{"formula": "Hf2CrN3", "sg": "Immm", "case": "+1.5% biaxial strain in the (001) plane", "xc": "HSE06", "net magnetic moment μ [Bohr magnetons per atom]": 0.5}
{"formula": "Ba3IrO6", "sg": "C2/m", "xc": "HSE06", "remark": "not the ground state", "net magnetic moment μ [Bohr magnetons per atom]": 0.3}
{"formula": "Fe6IrRh2Au3", "sg": "C2/m", "xc": "HSE06", "net magnetic moment μ [Bohr magnetons per atom]": 1.9}
{"formula": "YMoO4", "sg": "C2/c", "xc": "PBEsol", "net magnetic moment μ [Bohr magnetons per atom]": 0.2}